Q: What does PET-OMat-S (machine-learned potential) give for AlTe (space group P63/mmc) (remark: doubtful: it includes the strain energy of another functional's geometry)?
A: The ΔH_f is -0.16 eV per atom.

Q: What does rVV10 give for MgSnS2 (space group P6_3mc, no. 186)?
A: The mean atomic volume is 25.7 Å^3/atom.

Task: estimate the PBEsol result for Sr3Ga2SnSi (space group Imm2, no. 44).
Answer: lowest q = 0 optical phonon frequency ν_opt (minus sign if imaginary) 57.22 1/cm

Task: estimate the M05 result for strontium indium oxide (space group Pnma, no. 62) (-3% biaxial strain in the (010) plane).
Answer: calculated minimum vertical band gap 4.605 eV
Experiment gives unstrained SrIn2O4 (tunnel structure, Pnma) a band gap of 3.6 eV.

Q: What does r2SCAN give for monoclinic barium bismuth oxide (space group C2/m, no. 12)?
A: The ΔH_f is -1.99 eV per atom.

Q: What does PET-OMat-S (machine-learned potential) give for Co2FeZn (space group P4/mmm, no. 123)?
A: The mean atomic volume is 11.6 Å^3/atom.

Q: What does r²SCAN-L give for MgPd2As (space group Fm-3m, no. 225)?
A: The ΔH_f is -0.44 eV per atom.

Q: What does PET-MAD-S 1.6 (machine-learned potential) give for InAl2As3 (space group Imm2, no. 44) (-3.6% biaxial strain in the (001) plane, other dimensions held) (remark: without LO-TO splitting)?
A: The highest optical phonon frequency at Γ is 390 1/cm.

Task: estimate the HISS result for Ba2Au (space group Amm2, no. 38).
Answer: calculated energy gap 0.00 eV

Task: estimate the HSE06 result for AgTeF6 (space group Fm-3m, no. 225).
Answer: ΔH_f -1.77 eV per atom

Task: estimate the PET-MAD-S 1.6 (machine-learned potential) result for zinc germanium diphosphide (space group P-4m2, no. 115) (+3% biaxial strain in the (001) plane, other dimensions held).
Answer: E_strained − E_unstrained 18.40 meV/atom and mean biaxial stress (tension positive) 4.669 GPa

Q: What does LDA give for Al3B2N4Sb (space group R3m, no. 160)?
A: The DOS near E_F (about ±0.2 eV) is 0.085 states/eV per atom.

Q: What does r²SCAN+D3(BJ)-ATM give for Ti3N (space group Cmmm, no. 65) (on the lattice of Ti3O)?
A: The DOS near E_F (about ±0.2 eV) is 0.586 states/eV per atom, the mean magnitude of the group velocity on the Fermi surface is 3.104 10⁵ m/s, the Drude plasma energy ħω_p averaged over directions is 3.843 eV and the direction-averaged ρλ is 13.16 10⁻¹⁶ Ω m².

Task: estimate the r2SCAN result for Sr2AgMg (space group Amm2, no. 38).
Answer: mean atomic volume 35.5 Å^3/atom

Q: What does PBEsol give for YSO (space group Cmce)?
A: The harmonic mean of the directional hole effective masses is 0.584 m₀, the modulus of rigidity (Hill average) is 54.99 GPa, the VRH Young's modulus is 141.6 GPa, the Poisson's ratio ν_H in the Hill approximation is 0.288 and the longitudinal acoustic velocity (polycrystalline average) is 6.261 km/s.

Q: What does HSE06 give for CdZn2S3 (space group Cc, no. 9) (at 8 GPa)?
A: The mean atomic volume is 19.7 Å^3/atom.

Task: estimate the Stillinger-Weber (force field) result for ordered Cd0.8Zn0.2Te (space group I-4m2, no. 119).
Answer: modulus of rigidity (Hill average) 19.77 GPa, VRH Young's modulus 51.67 GPa, elastic stiffness constant C11 75.55 GPa, elastic stiffness constant C12 25.83 GPa, elastic stiffness constant C13 33.50 GPa and elastic stiffness constant C33 64.53 GPa

Q: What does r2SCAN give for L12 NbRh3 (-3% biaxial strain in the (111) plane, other dimensions held)?
A: The mean nearest-neighbour distance is 2.652 angstrom, the shortest Nb–X distance (X in the first shell) is 2.652 angstrom and the maximum first-shell bond length around niobium is 2.707 angstrom.

Task: estimate the mTASK result for HgCd2Zn3Te6 (space group P3m1, no. 156).
Answer: calculated minimum vertical band gap 1.368 eV

Task: estimate the r²SCAN+D3(BJ)-ATM+SOC result for orthorhombic bismuth metasilicate (space group Cmc2_1, no. 36) (-2% uniaxial strain along [100]).
Answer: E_strained − E_unstrained 1.643 meV/atom and longitudinal stress in uniaxial tension (+) or compression (−) -1.882 GPa

Task: estimate the PBEsol result for Na3TeO4Cl (space group P-43m, no. 215) (remark: without LO-TO splitting).
Answer: highest optical phonon frequency at Γ 763 1/cm

Q: What does r²SCAN+D3(BJ) give for CdZnGa6 (space group P4/mmm) (remark: doubtful: it includes the strain energy of another functional's geometry)?
A: The ΔH_f is 0.14 eV per atom.

Q: What does r2SCAN give for Nb2TiMo (space group Fm-3m)?
A: The DOS near E_F (about ±0.2 eV) is 1.479 states/eV per atom, the mean magnitude of the group velocity on the Fermi surface is 4.450 10⁵ m/s, the Drude plasma energy ħω_p averaged over directions is 7.526 eV and the direction-averaged ρλ is 4.549 10⁻¹⁶ Ω m².

Q: What does PBEsol give for Zn2GaAl (space group C2/m) (at 16 GPa)?
A: The lowest q = 0 optical phonon frequency ν_opt (minus sign if imaginary) is 95.68 1/cm.